DFT results

HSE06 hybrid DFT predicts that Ca₆Mg₃SiSb₂N₂ (P3̄m1) has a theoretical band gap of 0.8 eV. r2SCAN meta-GGA gives BeB2ON2 (P3m1) a net magnetization of 0.0 μB per atom. r2SCAN meta-GGA predicts that BiNbO₄ (P1̄) has a formation energy from the elements of -2.3 eV atom⁻¹. r2SCAN meta-GGA gives Co₂HfAl(110) surface (Fm3̄m) a work function of 4.3 eV. r2SCAN+rVV10 gives InReS3 (P-1) a V/N of 22 Å³ per atom. PBEsol against the same mixture relaxed again gives Cs₂KLi₂I₅ (Pnma) (compare: mixture) an energy above the competing phase assemblage at the GGA-PBEsol level of 25 meV per atom. r2SCAN+rVV10 predicts that Fe₂PdS₄ (C2/c) has a maximum magnetic moment on an individual atom of 3.20 μ_B, a magnetic polarization J of 0.00 T and an energy of the lowest non-ferromagnetic order relative to the ferromagnetic state of -463 meV per magnetic atom. HSE06 hybrid DFT predicts that alpha-Ge₃N₄ has a theoretical band gap of 3.8 eV.